First-principles data

At the r²SCAN+rVV10 level, the etch step (*Ge)SiHF2 → *GeF + SiHF(g) (SiHF leaving) on Ge(111), with one H on each top Ge atom (1.25 nm² cell) (remark: the saddle covers only part of the step; the saddle may be that of another motion) shows an outward dipole moment of the cell at the TS relative to the unreacted surface of -0.41 e Å, a q_Hirshfeld(reacting Ge, TS) of 0.17 e, a q_Hirshfeld(reacting Si, TS) of 0.15 e and a q_Hirshfeld(reacting F, TS) of -0.14 e.